Computed values

1. tetragonal SrPd2As2 (space group P4/nmm, tetragonal): GGA-PBE ΔH_f -0.8 eV per atom
2. monoclinic ordered Mg0.5Zn0.5O (space group Cm, monoclinic): GGA-PBE ΔH_f -2.1 eV per atom
3. orthorhombic ordered In0.5Ga0.5S (space group I222, orthorhombic): r²SCAN ΔH_f -0.6 eV per atom
4. rhombohedral ordered Sb1.5P2As1.5Al2 (space group R3m, rhombohedral): GGA-PBE ΔH_f -0.2 eV per atom
5. MgCdSc4O8 (space group F-43m): GGA-PBEsol ΔH_f -3.1 eV per atom
6. orthorhombic RuVO4 (space group Cmmm, orthorhombic): DFT-LDA ΔH_f -2.1 eV per atom
7. monoclinic GeSi2O6 (space group C2, monoclinic): GGA-PBE ΔH_f -2.4 eV per atom
8. trigonal Ag2Al3 (space group P-3m1, trigonal): PET-OMat-S (machine-learned potential) ΔH_f 0.0 eV per atom
9. trigonal Ag3Bi2PSe6 (space group P-3m1, trigonal): PET-MAD-S 1.6 (machine-learned potential) ΔH_f -0.2 eV per atom
10. rhombohedral InB4AsSb4 (space group R3m, rhombohedral): AM05 ΔH_f 0.3 eV per atom
11. β-moly disilicide (space group P6222, hexagonal): GGA-PBE ΔH_f -0.5 eV per atom; vs measured: MoSi2 (I4/mmm): formation enthalpy -130 kJ/mol
12. orthorhombic Ag2CuSb (space group Pmm2, orthorhombic): SevenNet-l3i5 (machine-learned potential) ΔH_f 0.1 eV per atom
13. trigonal Sn2C5Si (space group P3m1, trigonal): GGA-PBEsol ΔH_f 1.1 eV per atom
14. orthorhombic lead sulphide (PbS) (space group Cmcm, orthorhombic): rev-vdW-DF2 ΔH_f -0.6 eV per atom; vs measured: PbS (Fm-3m): formation enthalpy -100 kJ/mol (298 K)
15. orthorhombic ordered Ba0.5Sr0.5TiO3 (space group Amm2, orthorhombic): GGA-PBEsol ΔH_f -3.3 eV per atom
16. CO2 (space group Fd-3m): GGA-PBEsol (remark: doubtful: it includes the strain energy of another functional's geometry) ΔH_f -0.3 eV per atom